Computed values

non-crystalline Ga-Zn oxide of metal composition Ga:Zn = 5:1, Ga atom (bonded to 4 O; 3.98 Å from the defect) at an O vacancy (charge 0; the missing O was bonded to 3 Ga; nearest metals Ga at 1.5 Å, Ga at 1.6 Å, Ga at 2.1 Å, Ga at 3.6 Å and Ga at 3.7 Å)
functional: HSE06 on r²SCAN geometries
remark: such values missed their lab check; a learned potential made the glass
nuclear quadrupole coupling constant C_Q of ⁷¹Ga: -14.4 MHz

amorphous In-Ga-Zn oxide (In:Ga:Zn = 1:4:1), Ga atom (bonded to 5 O; 3.95 Å from the defect) at an O vacancy holding two H (charge +2; as one H on metal and a hydroxyl; the missing O was bonded to 3 Ga and 1 Zn; nearest metals Ga at 1.8 Å, Ga at 2.0 Å, Ga at 2.4 Å, Zn at 2.7 Å and Ga at 3.5 Å)
functional: LAK on r²SCAN geometries
remark: such values missed their lab check; a learned potential made the glass
nuclear quadrupole coupling constant C_Q of ⁷¹Ga: 17.4 MHz

non-crystalline In-Ga oxide of metal composition In:Ga = 3:1, Ga atom (bonded to 4 O; 2.38 Å from the defect) at interstitial H (charge -1; as H on metal; nearest metals In at 1.8 Å, In at 2.3 Å, Ga at 2.4 Å, Ga at 2.6 Å and Ga at 2.9 Å)
functional: HSE06 on r²SCAN geometries
remark: such values missed their lab check; a learned potential made the glass; it may ionize in a larger cell; usually not the lowest form at this charge; the sign means little, as η is near 1
nuclear quadrupole coupling constant C_Q of ⁷¹Ga: -12.3 MHz

a-Ga2O3, Ga atom (bonded to 4 O at 1.81 to 1.92 Å), pristine, quenched model 5
functional: r²SCAN with semicore states
remark: such values missed their lab check; a learned potential made the glass; the sign means little, as η is near 1
nuclear quadrupole coupling constant C_Q of ⁷¹Ga: 22.9 MHz

non-crystalline In-Ga oxide of metal composition In:Ga = 1:5, Ga atom (bonded to 4 O; 2.82 Å from the defect) at an O vacancy holding two H (charge +2; as one H on metal and a hydroxyl; the missing O was bonded to 3 Ga; nearest metals Ga at 1.9 Å, Ga at 2.2 Å, Ga at 2.3 Å, In at 3.5 Å and Ga at 3.7 Å)
functional: HSE06 on r²SCAN geometries
remark: such values missed their lab check; a learned potential made the glass
nuclear quadrupole coupling constant C_Q of ⁷¹Ga: 21.8 MHz

non-crystalline In-Ga oxide of metal composition In:Ga = 1:2, Ga atom (bonded to 4 O; 2.70 Å from the defect) at interstitial H (charge +1; as a hydroxyl; nearest metals Ga at 2.3 Å, In at 2.6 Å, In at 2.6 Å, Ga at 2.7 Å and Ga at 2.7 Å)
functional: HSE06 on r²SCAN geometries
remark: such values missed their lab check; a learned potential made the glass
nuclear quadrupole coupling constant C_Q of ⁷¹Ga: -14.6 MHz

amorphous mixed oxide of indium, gallium and zinc in the atomic proportions 1:3:6, Ga atom (bonded to 4 O; 3.02 Å from the defect) at an O vacancy holding one H (charge -1; as H on metal; the missing O was bonded to 1 Ga and 3 Zn; nearest metals Zn at 1.5 Å, Ga at 1.7 Å, Zn at 2.0 Å, Zn at 2.3 Å and Ga at 3.4 Å)
functional: DFT (r2SCAN)
remark: such values missed their lab check; a learned potential made the glass; metals trap two of the electrons, and in HSE06 such forms are almost never as stable as charge +1
nuclear quadrupole coupling constant C_Q of ⁷¹Ga: 13.2 MHz
asymmetry parameter η of the electric field gradient tensor: 0.79

amorphous Ga-Zn oxide (Ga:Zn = 1:2), Ga atom (with a share of the trapped electrons; neighbours O at 1.87, 1.91 and 1.98 Å; nearest metal Zn at 2.37 Å; 2.91 Å from the defect) at interstitial H (charge -1; as a hydroxyl; nearest metals Zn at 2.3 Å, Zn at 2.4 Å, Zn at 2.4 Å, Zn at 2.7 Å and Ga at 2.9 Å)
functional: LAK on r²SCAN geometries
remark: such values missed their lab check; a learned potential made the glass; it may ionize in a larger cell; metals trap two of the electrons, and in HSE06 such forms are almost never as stable as charge +1; includes a lasting rearrangement of the glass
nuclear quadrupole coupling constant C_Q of ⁷¹Ga: 16.4 MHz
asymmetry parameter η of the electric field gradient tensor: 0.80

non-crystalline In-Ga oxide of metal composition In:Ga = 1:1, Ga atom (bonded to 5 O at 1.85 to 2.10 Å), pristine, quenched model 7
functional: LAK on r²SCAN geometries
remark: such values missed their lab check; a learned potential made the glass
nuclear quadrupole coupling constant C_Q of ⁷¹Ga: -18.1 MHz

amorphous In-Ga oxide (In:Ga = 2:1), Ga atom (bonded to 4 O; 2.96 Å from the defect) at an O vacancy holding two H (charge 0; as two H on metals; the missing O was bonded to 2 In and 2 Ga; nearest metals Ga at 2.0 Å, Ga at 2.0 Å, In at 2.6 Å, In at 2.6 Å and Ga at 3.5 Å)
functional: LAK on r²SCAN geometries
remark: such values missed their lab check; a learned potential made the glass
nuclear quadrupole coupling constant C_Q of ⁷¹Ga: 23.3 MHz

amorphous mixed oxide of indium, gallium and zinc in the atomic proportions 3:2:1, Ga atom (bonded to 4 O; 3.72 Å from the defect) at interstitial H (charge -1; as H on metal; nearest metals In at 1.8 Å, In at 2.2 Å, Zn at 2.8 Å, In at 3.2 Å and Ga at 3.4 Å)
functional: DFT (r2SCAN)
remark: such values missed their lab check; a learned potential made the glass; usually not the lowest form at this charge
nuclear quadrupole coupling constant C_Q of ⁷¹Ga: 13.8 MHz
asymmetry parameter η of the electric field gradient tensor: 0.41

amorphous mixed oxide of indium, gallium and zinc in the atomic proportions 10:1:1, Ga atom (neighbours O at 1.85, 1.86, 2.06 and 2.11 Å; H at 1.62 Å; nearest metal In at 3.07 Å; 1.62 Å from the defect) at an O vacancy holding two H (charge 0; as two H on metals; the missing O was bonded to 3 In and 1 Ga; nearest metals Ga at 1.8 Å, In at 2.3 Å, In at 2.4 Å, In at 2.5 Å and In at 3.6 Å)
functional: DFT (r2SCAN)
remark: such values missed their lab check; a learned potential made the glass; includes a lasting rearrangement of the glass
nuclear quadrupole coupling constant C_Q of ⁷¹Ga: 17.9 MHz
asymmetry parameter η of the electric field gradient tensor: 0.34

non-crystalline Ga-Zn oxide of metal composition Ga:Zn = 1:1, Ga atom (bonded to 4 O; 3.90 Å from the defect) at an O vacancy holding one H (charge +1; as H on metal; the missing O was bonded to 1 Ga and 2 Zn; nearest metals Zn at 1.7 Å, Zn at 2.0 Å, Ga at 2.9 Å, Ga at 3.0 Å and Ga at 3.4 Å)
functional: HSE06 on r²SCAN geometries
remark: such values missed their lab check; a learned potential made the glass
nuclear quadrupole coupling constant C_Q of ⁷¹Ga: 16.2 MHz

amorphous mixed oxide of indium, gallium and zinc in the atomic proportions 2:3:1, Ga atom (neighbours O at 1.84, 1.86, 1.87 and 1.94 Å; H at 1.89 Å; nearest metal In at 3.02 Å; 1.89 Å from the defect) at interstitial H (charge -1; as H on metal; nearest metals Ga at 1.9 Å, Ga at 2.0 Å, In at 2.0 Å, Zn at 2.6 Å and In at 3.3 Å)
functional: HSE06 on r²SCAN geometries
remark: such values missed their lab check; a learned potential made the glass; usually not the lowest form at this charge
nuclear quadrupole coupling constant C_Q of ⁷¹Ga: 11.3 MHz
asymmetry parameter η of the electric field gradient tensor: 0.57

amorphous mixed oxide of indium, gallium and zinc in the atomic proportions 1:3:2, Ga atom (bonded to 4 O; 3.03 Å from the defect) at an O vacancy holding one H (charge +1; as H on metal; the missing O was bonded to 2 In, 1 Ga and 1 Zn; nearest metals In at 2.0 Å, Zn at 2.1 Å, In at 2.4 Å, Ga at 3.0 Å and Ga at 3.3 Å)
functional: DFT (r2SCAN)
remark: such values missed their lab check; a learned potential made the glass
nuclear quadrupole coupling constant C_Q of ⁷¹Ga: 43.3 MHz
asymmetry parameter η of the electric field gradient tensor: 0.32

non-crystalline Ga-Zn oxide of metal composition Ga:Zn = 2:1, Ga atom (bonded to 4 O; 3.72 Å from the defect) at an O vacancy holding one H (charge +1; as H on metal; the missing O was bonded to 2 Ga and 1 Zn; nearest metals Ga at 1.8 Å, Zn at 2.1 Å, Ga at 2.7 Å, Ga at 3.6 Å and Ga at 3.6 Å)
functional: LAK on r²SCAN geometries
remark: such values missed their lab check; a learned potential made the glass
nuclear quadrupole coupling constant C_Q of ⁷¹Ga: 23.9 MHz